DFT results

Cs4BrCl3 (space group Cmmm, orthorhombic) was studied in r²SCAN+rVV10, where its CBM effective mass equals 0.41 mₑ.